DFT results

* Mg2Cd4SeS4Te (Cm): DFT-HSE06 Mg2Cd4Se5Te–Mg2Cd4S5Te mixing energy (Cm endmembers as reference) 1.771 meV/atom